Simulation summary

MACE-MPA-0 (machine-learned potential) gives Ge$_{2}$BiSbTe$_{4}$Se [Cm] (remark: doubtful: the cell and its end members may not have kept one structure) an energy of mixing from Ge2BiSbTe5 and Ge2BiSbSe5 in the Cm structure of 0.977 meV/atom.